Task: estimate the GGA-PBEsol result for polar orthorhombic (Pca21) ZrO2 with La on 12.5% of the cation sites and compensating vacancies on 3.12% of the O sites (stress-free, one quasi-random Zr28La4O62 cell, single domain, axis 1 the long one and 3 along the polarization as counted from fluorite) (remark: not checked against measurements; the polar phase is strongly distorted).
Answer: d31 0.9 pm/V, d32 -1.8 pm/V, d15 3.2 pm/V and d24 12.8 pm/V

Task: estimate the rev-vdW-DF2 result for BN adsorbed on Si-terminated PtSi(011) (axes b < a < c) (remark: this method missed its lab check).
Answer: ΔEf (vs. BH₃(g), NH₃(g), H₂(g)) -0.43 eV

Q: What does r²SCAN+rVV10 give for HfO₂ in the tetragonal P42/nmc structure with Cr replacing 12.5% of the cations, charge-balanced by vacancies on 3.12% of the O sites (stress-free, one quasi-random Hf28Cr4O62 cell) (remark: not checked against measurements; the tetragonal cell is distorted, and is tetragonal only on average)?
A: The pseudocubic short-axis length is 5.026 Å, the pseudocubic lattice parameter bpc, with apc ≤ bpc ≤ cpc is 5.063 Å and the longest pseudocubic lattice constant is 5.109 Å.

Q: What does HSE06 on r²SCAN geometries give for a Ga atom (bonded to 4 O; 3.95 Å from the defect) at an O vacancy (charge 0; the missing O was bonded to 3 In and 1 Zn; nearest metals Zn at 1.6 Å, In at 2.0 Å, In at 2.3 Å, In at 2.5 Å and Zn at 3.0 Å) in amorphous InGaZnO4 (remark: such values missed their lab check; a learned potential made the glass)?
A: The quadrupole interaction constant C_Q of the ⁷¹Ga nucleus is 12.4 MHz.

Q: What does HISS give for a platinum-for-silicon substitution in 4H-carborundum (on the hexagonal site of Si, net spin 3 μB at charge -1 and 2 μB at charge -2) (remark: such values missed their lab check)?
A: The emission bandwidth at 0 K for hole capture by a center of charge -2 is 0.34 eV.

Q: What does r²SCAN+rVV10//rev-vdW-DF2 give for C2H2 adsorbed on Co(0001) (remark: the same calculation in rev-vdW-DF2 missed its lab check)?
A: The chemisorption or physisorption energy (negative if bound) is -3.12 eV and the E_form using CH₄ gas and H₂ gas as references is 1.79 eV.

Q: What does PBE0-D3(BJ)/SMD//B3LYP-D4 give for the oxidation of Si(GeH₃)₂(OH)-H (a cluster analogue of SiGe) at its Si-H bond by ethaneperoxoic acid in aqueous media (3 further explicit waters, etchant at 1 mol/L, an alternative to the lowest path found, one-step oxidation) (remark: this method missed its lab check)?
A: The free energy of activation ΔG_act (25 °C, max. rise from reactants or any prior minimum) is 96.5 kJ mol⁻¹.

Q: What does HSE06 on r²SCAN geometries give for an In atom (with a share of the trapped electrons; neighbours O at 2.14, 2.19, 2.41 and 2.44 Å; nearest metal Ga at 2.98 Å; 1.62 Å from the defect) at an O vacancy (charge 0; the missing O was bonded to 1 In and 2 Ga; nearest metals In at 1.6 Å, Ga at 1.7 Å, Ga at 2.9 Å, In at 3.1 Å and Zn at 3.4 Å) in a-InGaZnO (In:Ga:Zn = 1:2:1) (remark: such values missed their lab check, which had only other elements; a learned potential made the glass; includes a lasting rearrangement of the glass; the sign means little, as η is near 1)?
A: The nuclear quadrupole interaction constant C_Q(¹¹⁵In) is 375 MHz and the electric field gradient asymmetry parameter is 0.99.

Task: estimate the ωB97M-V/C-PCM//B3LYP-D4 result for aqueous-phase Ge–H bond breaking by the HF₂⁻ ion in Ge(GeH₃)₂F-H (a molecular model of germanium) (3 further explicit waters, etchant at 1 mol/L, associative path) (remark: this method missed its lab check).
Answer: ΔGRC relative to isolated reactants (T = 25 °C) 23.0 kJ mol⁻¹, Gibbs free energy of the intermediate (adduct) relative to the separated reactants at 25 °C 18.4 kJ mol⁻¹, relative Gibbs energy of TS2 (Ge-H cleavage and H transfer, 25 °C, separated reactants = 0) 122.4 kJ mol⁻¹ and relative free energy of the product complex (PC) at 25 °C, with the sum of the isolated reactants set to zero -7.9 kJ mol⁻¹

Task: estimate the r²SCAN ΔSCF on r²SCAN+rVV10 geometries result for an O atom (in OH; bonded to H, and to Si of the surface; accepting an H bond from N) of reacted H2O (split into OH (on Si) and H (on N)) on amorphous Si3N4 with 4.3 F and 4.3 NH per nm² (coverage 0.86 per nm²) (remark: its lab check passed, but had no case like this; one small patch, and a learned potential made the glass; the surface is metastable, as it has a lower form; other products may be lower).
Answer: O 1s XPS peak position on a binding-energy scale zeroed at the adsorbate-free surface's vacuum level and calibrated with one measured line 538.64 eV

Task: estimate the r²SCAN result for titanium diffusing interstitially in orthorhombic NiSi (nickel monosilicide) (space group Pnma) (axes b < a < c).
Answer: net atomic charge of Ti from Bader analysis, lowest-energy state 1.30 e, Ti magnetic moment in the lowest-energy configuration 0.0 μB, ground-state relaxation volume 20.9 Å³, shortest Ti–Si interatomic distance in the most stable configuration 2.46 Å and shortest Ti–Ni interatomic distance in the most stable configuration 2.46 Å

Task: estimate the optB88-vdW//rev-vdW-DF2 result for the reaction Ru(EtCp)2(g) + SiH3CH3(g) → RuSi(s) + 2 cyclo[C(CHCH3)CHCHCHCH](g) + 1/7 cyclo[C(CCH2)CHCHCHCH](g) + 25/7 H2(g) (remark: this method missed its lab check, putting depositions too far uphill).
Answer: E_elec(products) − E_elec(reactants) 2.37 eV, ΔG_rxn (200 °C, each gas at 1 bar) -0.63 eV, ΔG_rxn (300 °C, each gas at 1 bar) -1.15 eV and ΔG_rxn (400 °C, each gas at 1 bar) -1.66 eV

Task: estimate the r²SCAN + dilute-defect thermodynamics with r²SCAN vibrations result for a vacancy on the aluminum sublattice in tetragonal Al₃Ta (tantalum trialuminide) (space group I4/mmm) (site of multiplicity 4 and symmetry -4m2, D022 structure) (remark: this method missed its lab check on diffusion in compounds).
Answer: log10 of the equilibrium defect site fraction (per lattice site) at 400 °C, on-stoichiometry -16.2, log10 of the equilibrium defect concentration per lattice site at 400 °C with 0.2 at.% excess Al -18.7 and log10 of the equilibrium defect concentration per lattice site at 400 °C with 0.2 at.% excess Ta -14.4

Q: What does r²SCAN + a Boltzmann size-effect model give for Au2Be (space group I4/mmm) ((001) top surface, current in that plane and perpendicular to [100], single crystal with fully diffuse surfaces) (remark: not checked against measurements; its bulk resistivity comes from a calculation that missed its lab check)?
A: The electrical resistivity as a 5 nm thin film at 295 K is 15.4 micro-ohm cm, the electrical resistivity as a 10 nm thin film at 295 K is 11.9 micro-ohm cm and the electrical resistivity as a 20 nm thin film at 295 K is 9.96 micro-ohm cm.

Task: estimate the r²SCAN result for Sc on Si's site paired with one Si vacancy in orthorhombic ScSi (scandium monosilicide) (space group Cmcm) (remark: this method missed its lab check on diffusion in compounds; uses lower magnetic states in which it wasn't relaxed).
Answer: effective E_f of the defect in stoichiometric material at 300 °C 5.02 eV

Q: What does RPBE//rev-vdW-DF2 give for an adlayer of atomic F on Al/Ni-terminated NiAl(110) (0.94 nm² cell) (remark: not checked against measurements; lies above a mixture of thinner and denser layers in rev-vdW-DF2)?
A: The integral formation energy per adsorbate at 4.3 nm⁻², referred to gaseous F₂ is -3.45 eV, the integral formation energy per adsorbate at 6.4 nm⁻², referred to gaseous F₂ is -3.44 eV, the integral formation energy per adsorbate at 8.5 nm⁻², referred to gaseous F₂ is -3.43 eV and the integral formation energy per adsorbate at 10.7 nm⁻², referred to gaseous F₂ is -3.39 eV.